First-principles data

ZrS3 (Cmcm, No. 63) | r2SCAN+rVV10 (remark: elastically unstable) | elastic constant (C44) 17.5 GPa | elastic constant (C55) 30.1 GPa | elastic constant (C66) -12.4 GPa